Calculated properties

ωB97M-V//ωB97X-D3(BJ) run on gaseous NbCl4(SMe), name: tetrachloro(methanethiolato)niobium finished: S 3p contribution to the orbital from which the electron is removed in vertical ionisation = 74 %, Cl 3p contribution to the orbital from which the electron is removed in vertical ionisation = 12 %, Nb 4d contribution to the orbital from which the electron is removed in vertical ionisation = 7 %, H 1s contribution to the orbital from which the electron is removed in vertical ionisation = 4 %, RMS radius of the orbital vacated by vertical ionization = 1.8 angstrom
r2SCAN+rVV10 run on OH-terminated a-SiO2, 4.1 OH/nm², etch step (*O)Si(OH)3 + H2O(g) → *OH + Si(OH)4(g) (H2O breaking the last Si-O back bond; once the site has reacted with 1 H2O), at one SiO₄ unit with initial-state Si–O distances of 1.61, 1.62, 1.63 and 1.64 Å, lateral cell area 1.45 nm² (remark: this method missed its lab check on barriers; a higher saddle may lie on the way; one patch of a glass that a learned potential made; one site of one small amorphous model; the surface is metastable, as it has a lower form) finished: activation barrier relative to the adsorbed state = 1.62 eV, saddle-point energy relative to the separated reactants = 0.83 eV, energy barrier of the back reaction from the adsorbed products = 1.27 eV, overall activation energy with desorption included, taken as the largest climb from any state to a later one = 1.67 eV
B2GP-PLYP-D3(BJ)//ωB97X-D3(BJ) run on gaseous NFCl, name: chlorofluoronitrogen (remark: not checked against measurements) finished: vertical IE = 10.96 eV, adiabatic ionization energy = 10.72 eV, vertical electron affinity EA_v = 1.10 eV
optB88-vdW//rev-vdW-DF2 run on reaction CO2* → CO* + O* on Al/Ni-terminated NiAl(110) precovered with 4.3 CO per nm², 0.94 nm² of surface per periodic cell (remark: not checked against measurements) finished: reaction energy at infinite separation of the adsorbed species = -0.97 eV